Simulation summary

DFT (PBEsol) predicts that AgO2Sr [P4/mmm, #123] has an elastic stiffness coefficient c13 of 29.28 GPa, an elastic stiffness coefficient c33 of 138.3 GPa, an elastic stiffness coefficient c44 of 27.54 GPa, a Poisson's ratio from the Hill-averaged bulk and shear moduli of 0.286, a longitudinal acoustic velocity (polycrystalline average) of 5.214 km/s and a S-wave velocity of the polycrystalline material of 2.853 km/s. DFT (PBEsol) gives Ba2PdSe [R-3m, #166] an elastic stiffness coefficient c13 of 27.98 GPa, an elastic stiffness coefficient c33 of 55.60 GPa, an elastic stiffness coefficient c44 of 24.71 GPa, a Poisson's ratio from the Hill-averaged bulk and shear moduli of 0.288, a longitudinal acoustic velocity (polycrystalline average) of 3.279 km/s and a S-wave velocity of the polycrystalline material of 1.790 km/s. HISS gives cesium dichlorobromide [R-3m, #166] an elastic stiffness coefficient c13 of 3.27 GPa, an elastic stiffness coefficient c33 of 31.12 GPa, an elastic stiffness coefficient c44 of 3.98 GPa, a Poisson's ratio from the Hill-averaged bulk and shear moduli of 0.281, a longitudinal acoustic velocity (polycrystalline average) of 2.228 km/s and a S-wave velocity of the polycrystalline material of 1.230 km/s. DFT (PBEsol) predicts that LiNaSc2Te4 [I-4, #82] has an elastic stiffness coefficient c13 of 21.24 GPa, an elastic stiffness coefficient c33 of 21.65 GPa, an elastic stiffness coefficient c44 of 5.39 GPa, a Poisson's ratio from the Hill-averaged bulk and shear moduli of 0.423, a longitudinal acoustic velocity (polycrystalline average) of 2.705 km/s and a S-wave velocity of the polycrystalline material of 0.986 km/s. r2SCAN meta-GGA gives Cd3Mg3S2Se4 [P-3m1, #164] an elastic stiffness coefficient c13 of 44.45 GPa, an elastic stiffness coefficient c33 of 127.2 GPa, an elastic stiffness coefficient c44 of 40.10 GPa, a Poisson's ratio from the Hill-averaged bulk and shear moduli of 0.261, a longitudinal acoustic velocity (polycrystalline average) of 4.905 km/s and a S-wave velocity of the polycrystalline material of 2.791 km/s. DFT (PBEsol) gives InN4Sc2Y [P4mm, #99] an elastic stiffness coefficient c13 of 116.9 GPa, an elastic stiffness coefficient c33 of 284.1 GPa, an elastic stiffness coefficient c44 of 126.3 GPa, a Poisson's ratio from the Hill-averaged bulk and shear moduli of 0.230, a longitudinal acoustic velocity (polycrystalline average) of 7.649 km/s and a S-wave velocity of the polycrystalline material of 4.529 km/s. DFT (PBEsol) gives InGa3Al3P7 [R3m] an elastic stiffness coefficient c13 of 43.01 GPa, an elastic stiffness coefficient c33 of 164.0 GPa, an elastic stiffness coefficient c44 of 40.18 GPa, a Poisson's ratio from the Hill-averaged bulk and shear moduli of 0.266, a Vickers hardness predicted by an empirical model of 6.909 GPa and a longitudinal acoustic velocity (polycrystalline average) of 6.387 km/s. BEEF-vdW gives Co2NbRu [P4/mmm, #123] an elastic stiffness coefficient c13 of 170.9 GPa, an elastic stiffness coefficient c33 of 343.8 GPa, an elastic stiffness coefficient c44 of 164.2 GPa, a Poisson's ratio from the Hill-averaged bulk and shear moduli of 0.281, a longitudinal acoustic velocity (polycrystalline average) of 6.328 km/s and a S-wave velocity of the polycrystalline material of 3.493 km/s. HSE06 hybrid DFT gives InScZr [I4mm, #107] an elastic stiffness coefficient c13 of 71.62 GPa, an elastic stiffness coefficient c33 of 101.0 GPa, an elastic stiffness coefficient c44 of 90.49 GPa, a Poisson's ratio from the Hill-averaged bulk and shear moduli of 0.277, a longitudinal acoustic velocity (polycrystalline average) of 4.824 km/s and a S-wave velocity of the polycrystalline material of 2.680 km/s. DFT (PBEsol) gives AlC2Zr [P4/mmm, #123] an elastic stiffness coefficient c13 of 116.5 GPa, an elastic stiffness coefficient c33 of 329.2 GPa, an elastic stiffness coefficient c44 of 87.30 GPa, a Poisson's ratio from the Hill-averaged bulk and shear moduli of 0.272, a longitudinal acoustic velocity (polycrystalline average) of 8.147 km/s and a S-wave velocity of the polycrystalline material of 4.559 km/s. DFT (PBEsol) predicts that AlCu2InTe4 [I-4, #82] has an elastic stiffness coefficient c13 of 44.45 GPa, an elastic stiffness coefficient c33 of 72.77 GPa, an elastic stiffness coefficient c44 of 31.12 GPa, a Poisson's ratio from the Hill-averaged bulk and shear moduli of 0.314, a longitudinal acoustic velocity (polycrystalline average) of 3.845 km/s and a S-wave velocity of the polycrystalline material of 2.001 km/s. DFT (PBEsol) predicts that ScRh2Cu [P4/mmm] has an elastic stiffness coefficient c13 of 154.7 GPa, an elastic stiffness coefficient c33 of 228.8 GPa, an elastic stiffness coefficient c44 of 92.76 GPa, a direction-averaged Drude plasma frequency of 5.000 eV, an ab-plane unscreened plasma frequency of 5.315 eV and a c-axis unscreened plasma energy of 4.301 eV. DFT (PBEsol) predicts that Al8As5PSb2 [R3m, #160] has an elastic stiffness coefficient c13 of 35.99 GPa, an elastic stiffness coefficient c33 of 133.6 GPa, an elastic stiffness coefficient c44 of 31.88 GPa, a Poisson's ratio from the Hill-averaged bulk and shear moduli of 0.270, a Vickers hardness predicted by an empirical model of 5.534 GPa and a longitudinal acoustic velocity (polycrystalline average) of 5.579 km/s. r2SCAN meta-GGA gives calcium diazenide [I4/mmm, #139] an elastic stiffness coefficient c13 of 31.50 GPa, an elastic stiffness coefficient c33 of 345.9 GPa, an elastic stiffness coefficient c44 of 24.61 GPa, a Poisson's ratio from the Hill-averaged bulk and shear moduli of 0.291, a longitudinal acoustic velocity (polycrystalline average) of 7.190 km/s and a S-wave velocity of the polycrystalline material of 3.906 km/s. r2SCAN meta-GGA gives MgGa2SnN4 [I-42m] an elastic stiffness coefficient c13 of 131.6 GPa, an elastic stiffness coefficient c33 of 236.0 GPa, an elastic stiffness coefficient c44 of 122.8 GPa, a Poisson's ratio from the Hill-averaged bulk and shear moduli of 0.281, a longitudinal acoustic velocity (polycrystalline average) of 7.015 km/s and a S-wave velocity of the polycrystalline material of 3.873 km/s. DFT (PBEsol) predicts that Al5AsPSb3 [R3m, #160] has an elastic stiffness coefficient c13 of 33.23 GPa, an elastic stiffness coefficient c33 of 121.0 GPa, an elastic stiffness coefficient c44 of 28.66 GPa, a Poisson's ratio from the Hill-averaged bulk and shear moduli of 0.272, a Vickers hardness predicted by an empirical model of 4.940 GPa and a longitudinal acoustic velocity (polycrystalline average) of 5.196 km/s.